r²SCAN+rVV10 run on NaDyO2 (space group C2/c) finished: electrons' distance to the next band at their edge = 0.11 eV, holes' least distance to the next band, among the states near their edge = 0.00 eV, hole mass in the lightest direction = 2.89 mₑ, hole mass in the heaviest direction = 6.02 mₑ, distance from the holes' edge to the other spin's = 0.00 eV, holes' distance to the next band at their edge = 0.00 eV
r²SCAN run on SiC (carborundum) (space group I-43d) finished: electrons' distance to the next band at their edge = 4.02 eV, holes' least distance to the next band, among the states near their edge = 0.00 eV, hole mass in the lightest direction = 0.71 mₑ, hole mass in the heaviest direction = 0.71 mₑ, distance from the holes' edge to the other spin's = 0.00 eV, holes' distance to the next band at their edge = 0.00 eV; vs experiment: SiC (α, P63mc): hole mass 1 m_e (weighted average)